DFT results

Task: estimate the ωB97M-V//ωB97X-D3(BJ) result for the gas-phase dissociative ionization e⁻ + CrO2Br2 → CrOBr2 + O⁺ + 2 e⁻ (remark: not checked against measurements; unsure, as CCSD(T) disagrees; the double hybrid and the other functionals disagree).
Answer: thermochemical threshold energy at 0 K 17.20 eV